DFT results

Formula; Case; Theory; Remark; Result
interstitial oxygen in amorphous indium gallium oxide (In:Ga = 1:1); site that forms a peroxide in charge state 0, with one O bonded to Ga at 1.93 and 1.94 Å and the other to Ga at 1.98 Å and In at 2.15 Å; r2SCAN; "a learned potential made the glass; not checked against measurements, and a related check on crystals missed; one site in one model; includes a lasting rearrangement of the glass"; (0/2-) thermodynamic transition level above the valence band edge 0.55 eV
single interstitial In atom in a-Si₄O₅N₂; averaged over the lowest-energy site in each cell; PBEsol on r2SCAN geometries; "not checked against measurements; a learned potential made the glass; inside a band"; "(3+/2+) thermodynamic transition level above the valence band edge -0.74 eV; (2+/1+) thermodynamic transition level above the valence band edge -0.23 eV"